[r2SCAN+rVV10] C₁₃H₁₅N₃O₂S in #2: splitting of the top two valence bands = 0.01 eV
[r2SCAN meta-GGA] cubic Li3Bi in Fm-3m: splitting of the top two valence bands = 0.00 eV
[r2SCAN+rVV10] SrSc₂Se₄ in #62: splitting of the top two valence bands = 0.12 eV
[r2SCAN+rVV10] C₂H₆Se₂ in #43: splitting of the top two valence bands = 0.00 eV
[r2SCAN meta-GGA] K₄CdO₃ in #9: splitting of the top two valence bands = 0.03 eV
[r2SCAN meta-GGA] Rb₃ZnH₅ in #140: splitting of the top two valence bands = 0.77 eV
[r2SCAN meta-GGA] Zn4B6O12Se in I-43m: splitting of the top two valence bands = 0.00 eV
[r2SCAN meta-GGA] LiAl(SeO4)2 in C2/m: splitting of the top two valence bands = 0.38 eV
[r2SCAN+rVV10] C₁₄H₂₀N₆NiS₄ in #2: splitting of the top two valence bands = 0.86 eV
[r2SCAN+rVV10] TlBaPaS4 in I4mm: splitting of the top two valence bands = 0.29 eV
[r2SCAN meta-GGA] Ca2OBrF in C2/m: splitting of the top two valence bands = 0.00 eV
[r2SCAN meta-GGA] NaCuF₄ in #14: splitting of the top two valence bands = 0.24 eV